* 12R-Rb2LiFeF6 (R-3m): r2SCAN+U Curie–Weiss θ -3.1 K
* tetragonal Ti<sub>2</sub>MoSb (No. 123): DFT-r2SCAN shear elastic modulus 68.8 GPa, Young's modulus E 179 GPa, Poisson's ratio ν 0.30, calculated density 7.54 g/cm3, bulk modulus 153 GPa, universal anisotropic index 0.29
* rhombohedral SrBi<sub>2</sub>SnS<sub>6</sub> (No. 146): r2SCAN+rVV10 conduction-band effective mass parallel to the ab plane 1.4 m0, electron m* (∥ c) 1.6 m0
* Y2AgAu3Zn4 (P-4m2): DFT-r2SCAN hyperbolic bandwidth 0.00 eV, ⟨ε<sub>2</sub>^inter⟩ (800–2500 nm) 42
* NbV2Ge6 (C222): DFT-r2SCAN (remark: metallic, and in good metals electrons carry most of the heat) Pugh ratio (K/G) 1.30, longitudinal sound velocity 6.19 km s⁻¹, shear wave velocity 3.81 km s⁻¹, average speed of sound 4.20 km s⁻¹, Debye temperature (Θ<sub>D</sub>) 507 K, κ<sub>min</sub> 1.3 W/m·K
* tetragonal In<sub>2</sub>Al (No. 140): DFT-r2SCAN E<sub>form</sub> 0.08 eV atom⁻¹
* MgPdRh2O6 (Cmmm): DFT-r2SCAN unscreened free-carrier plasma energy ħω_p 1.75 eV, lowest of the three principal unscreened plasma energies 1.14 eV, lowest plasmon energy ħω_pl 9.52 eV, absorptance averaged over the solar spectrum in the opaque limit 71 %, daylight transmission at 10 nm thickness 61 %, hyperbolic bandwidth 0.00 eV
* ZnIn2SnO6 (R3): DFT-r2SCAN Sn 5s PDOS per atom integrated over occupied states 0.6, occupied Sn 5s band centre relative to the VBM -6.05 eV, Sn 5p PDOS per atom integrated over occupied states 0.9, occupied Sn 5p band centre relative to the VBM -3.47 eV, O 2p PDOS per atom integrated over occupied states 5.0, occupied O 2p band centre relative to the VBM -2.08 eV
* tetragonal YMgSn<sub>2</sub> (No. 121): DFT-r2SCAN (remark: metallic, and in good metals electrons carry most of the heat) Pugh ratio (K/G) 1.51, longitudinal sound velocity 4.52 km s⁻¹, shear wave velocity 2.68 km s⁻¹, average speed of sound 2.97 km s⁻¹, Debye temperature (Θ<sub>D</sub>) 302 K, κ<sub>min</sub> 0.64 W/m·K
* Ag2MnSnCl6 (R-3): r2SCAN+U+rVV10 shifted to the HSE06 gap E<sub>onset</sub> (direct absorption, α = 1/μm) 4.12 eV, theoretical blueshift of the absorption onset from the bandgap 0.30 eV, E<sub>onset</sub> (direct absorption, α = 10/μm) 4.23 eV, α<sub>direct</sub> at λ = 589 nm 0.00 per μm, theoretical maximum power conversion efficiency of a 0.5 μm thick solar cell from direct absorption 0.0 %
* Mg2TiFeRh4 (P4/mmm): DFT-r2SCAN E<sub>form</sub> -0.62 eV atom⁻¹
* tetragonal Rh<sub>5</sub>Ga<sub>4</sub>Sn (No. 123): DFT-r2SCAN mean Rh Bader volume 16.5 Å³, mean Ga Bader volume 10.9 Å³, mean Sn Bader volume 16.1 Å³
* tetragonal LaMg<sub>4</sub>Ni<sub>2</sub> (No. 136): DFT-r2SCAN absorptive part of the interband relative permittivity at 0.5 eV 110, absorptive part of the interband relative permittivity at 0.75 eV 68, absorptive part of the interband relative permittivity at 1 eV 49, absorptive part of the interband relative permittivity at 1.25 eV 32, absorptive part of the interband relative permittivity at 1.5 eV 24, absorptive part of the interband relative permittivity at 2 eV 16
* tetragonal Na<sub>3</sub>CuBr<sub>4</sub> (No. 121): DFT-HSE06 theoretical E<sub>g</sub>^dir 3.57 eV, theoretical band gap with SOC 3.54 eV
* monoclinic Cs<sub>3</sub>HfF<sub>7</sub> (No. 8): DFT-r2SCAN V<sub>zz</sub> at the Hf nucleus 9.48 ×10²¹ V/m², η<sub>Q</sub>(Hf) 0.19, size of the Hf NMR quadrupolar coupling C<sub>Q</sub> 772 MHz, Hf NQR frequency ν<sub>NQR</sub> (highest line) 165 MHz
* orthorhombic MgNiSi<sub>2</sub>O<sub>6</sub> (No. 61): r2SCAN+U V<sub>zz</sub> at the Mg nucleus 0.47 ×10²¹ V/m², η<sub>Q</sub>(Mg) 0.82, size of the Mg NMR quadrupolar coupling C<sub>Q</sub> 2.25 MHz, Mg NQR frequency ν<sub>NQR</sub> (highest line) 0.614 MHz, V<sub>zz</sub> at the Ni nucleus -9.03 ×10²¹ V/m², η<sub>Q</sub>(Ni) 0.26
* SrMg4Ge2 (P42/mnm): DFT-r2SCAN cell volume per atom 23.0 Å³ per atom
* orthorhombic CaBi<sub>2</sub>NbO<sub>8</sub> (No. 65): DFT-r2SCAN daylight transmission at 10 nm thickness 80 %, hyperbolic bandwidth 0.63 eV, ⟨ε<sub>2</sub>^inter⟩ (800–2500 nm) 1.0
* monoclinic mercury(II) cyanamide (No. 14): r2SCAN+rVV10 shear elastic modulus 12.0 GPa, Young's modulus E 33.0 GPa, Poisson's ratio ν 0.37, calculated density 6.65 g/cm3, bulk modulus 36.6 GPa, universal anisotropic index 5.2
* monoclinic Sr<sub>2</sub>RhGe<sub>2</sub> (No. 12): DFT-r2SCAN absorptive part of the interband relative permittivity at 3 eV 8.7, absorptive part of the interband relative permittivity at 5 eV 5.2
* triclinic C<sub>24</sub>H<sub>32</sub>N<sub>6</sub>NiO<sub>12</sub> (No. 2): r2SCAN+rVV10 shortest Ni–O bond length 2.03 Å
* Zr2VIr3 (P63/mmc): DFT-r2SCAN maximum ρλ over the transport axes 19.7 ×10⁻¹⁶ Ω m²
* hexagonal Tm<sub>6</sub>FeSb<sub>2</sub> (No. 189): r2SCAN+rVV10 real relative permittivity (n² − k²) at 633 nm 2.1, imaginary part of the dielectric constant at a wavelength of 633 nm 12
* monoclinic FeNi<sub>2</sub>Ir<sub>3</sub> (No. 12): DFT-r2SCAN cell volume per atom 12.9 Å³ per atom
* monoclinic Mn<sub>5</sub>Si (No. 12): DFT-r2SCAN cell volume per atom 12.5 Å³ per atom
* cubic AuBi<sub>2</sub> (No. 205): r2SCAN+rVV10 density of states at the Fermi level with spin-orbit coupling 0.60 per eV per atom
* La2HgS4 (C2/m): r2SCAN+rVV10 E<sub>form</sub> -1.84 eV atom⁻¹
* monoclinic CaMg<sub>2</sub>At<sub>6</sub> (No. 12): r2SCAN+rVV10 shortest Mg–At bond length 3.03 Å, shortest Ca–At bond length 3.18 Å
* Sc3IrPd2 (P4/mmm): DFT-r2SCAN theoretical band gap with SOC 0.00 eV
* tetragonal CaZnPF (No. 129): DFT-r2SCAN energy separation between the two highest valence bands 0.00 eV
* Sr8Sb5S (I-4): r2SCAN+rVV10 theoretical band gap with SOC 0.00 eV
* FeCo4Ir (P4/mmm): DFT-r2SCAN Fe-3d N(E<sub>F</sub>) per eV per Fe atom 0.30, Co-3d N(E<sub>F</sub>) per eV per Co atom 0.67, Ir-5d N(E<sub>F</sub>) per eV per Ir atom 0.50